Task: estimate the rev-vdW-DF2 result for the band of the bend of CH bonded to two C and Hf (mixed with the rock of CH3 bonded to N; the 3rd highest in wavenumber of 6 such; 2 modes per cell) at the reacting site after the step Si-H* + HfCp(NMe2)3 → Si-Hf(C5H5)(NMe2)2* + HNMe2 on (2×1)-reconstructed Si(100) surface with each dimer atom capped by a single H (1.2 nm² surface cell) (remark: the product may have lower forms).
Answer: intensity-weighted harmonic frequency ΣI_iω_i/ΣI_i 1045 cm-1